At the RPBE//rev-vdW-DF2 level, the elementary step O₂* → 2O* on Ir(111) in the presence of 3.1 acac* per nm² (1.61 nm² cell, acac: acetylacetonate) (remark: not checked against measurements; the layer rearranges into a lower form than its reference; an adsorbed state may be short-lived; the layer has a lower arrangement that the search missed; the search may have missed a lower arrangement of the layer) shows a reaction energy at infinite separation of the adsorbed species of -2.16 eV.

At the r2SCAN+rVV10 level, the reaction GeH3* + H* → GeH2* + H2(g) (elimination from an adsorbed fragment; the group's H leaves with the other site's H, and its Ge atom bonds to that site) at two neighbouring rebonded atoms at a step's foot (Si-GeH3 and Si-H) on H-covered Si(001)-(2×1) with rebonded SB step edges, apart from the reacting sites (4.73 nm² cell) shows a transition-state interatomic distance of the H–H bond made in the reaction of 0.90 angstrom, a TS distance between the Ge and Si atoms that become bonded of 3.04 angstrom, a TS bond length of the Ge–H bond that is cleaved of 2.26 angstrom, a TS bond length of the Si–H bond that is cleaved of 1.76 angstrom and a lower bound on ν‡ (imaginary mode, absolute value) of 924 cm⁻¹.